1. Rh6In2Sn3B2 (P-62m): DFT-r2SCAN d<sub>NN</sub>(Rh–B) 2.16 angstrom, d<sub>NN</sub>(Sn–B) 2.67 angstrom, d<sub>NN</sub>(Rh–In) 2.88 angstrom
2. GdPd2Al3 (P6/mmm): DFT-r2SCAN bulk modulus B<sub>0</sub> 121 GPa